{"formula": "clean tungsten (110) surface", "case": "reaction [C4H9S]* + Si2Cl6 → Cl* + [C4H9S]Si(SiCl3)Cl2 at a full inhibitor layer of butanethiol (bound by BuSH → C4H9S* + ½ H2; 6.1 per nm²), 10 Pa gas pressure, 1.48 nm² cell", "xc": "transition-state theory on rev-vdW-DF2//r2SCAN+rVV10", "remark": "not checked against measurements; an inhibitor lifts off the surface, over an unknown barrier; from a constrained structure, not a true saddle; with estimated vibrations", "log10 of the rate constant of the reaction from the adsorbed state in s⁻¹ (400 °C)": -14.4}
{"formula": "clean molybdenum (110) surface", "case": "reaction Ru(tmm)(CO)3 → Ru(tmm)(CO)2* + CO* (Ru(tmm)(CO)3 = tricarbonyl(trimethylenemethane)ruthenium) at a full inhibitor layer of acetic acid (bound by AcOH → C2H3O* + O* + ½ H2; 3.9 per nm²), less one molecule per cell,, 10 Pa gas pressure, 1.54 nm² cell", "xc": "transition-state theory on rev-vdW-DF2//r2SCAN+rVV10", "remark": "not checked against measurements; from a constrained structure, not a true saddle; the inhibitors move aside, over an unknown barrier; the top is only an upper limit; the top may be a constrained point on the way into the layer; with estimated vibrations", "log10 of the rate constant of the reaction from the adsorbed state in s⁻¹ (250 °C)": -0.9}
{"formula": "amorphous MoO3 with 4.1 OH per nm² (a model of molybdenum's native oxide), carrying the product of O-H* + MoO2Br2 → O-MoO2Br* + HBr", "case": "reaction MoO2Br* + H2 → (MoO2Br·H2)* (with its H-H bond parted), 1.46 nm² cell, gas at 10 Pa", "xc": "transition-state theory on rev-vdW-DF2//r2SCAN+rVV10", "remark": "not checked against measurements; a structure isn't fully relaxed; one patch of a glass that a learned potential made; the path was followed in a higher electronic state; the precursor's own reaction is doubtful; with estimated vibrations", "log10 of the rate constant of the reaction from the adsorbed state in s⁻¹ (250 °C)": -6.1}
{"formula": "amorphous SiO₂ film surface with an areal OH density of 4.1/nm²", "case": "reaction RuCpEt(CO)2 → Ru(C5H5)Et(CO)* + CO (RuCpEt(CO)2 = dicarbonyl(cyclopentadienyl)(ethyl)ruthenium) at a full inhibitor layer of bis(dimethylamino)dimethylsilane (bound by SiMe2(NMe2)2 + H* → SiC4H12N* + C2H7N; 2.1 per nm²), less one molecule per cell,, 10 Pa gas pressure, 1.45 nm² cell", "xc": "transition-state theory on rev-vdW-DF2//r2SCAN+rVV10", "remark": "not checked against measurements; from a constrained structure, not a true saddle; one patch of a glass that a learned potential made; the reference layer relaxed to a lower form; the slab has a lower form; with estimated vibrations", "log10 of the rate constant of the reaction from the adsorbed state in s⁻¹ (250 °C)": -12.7}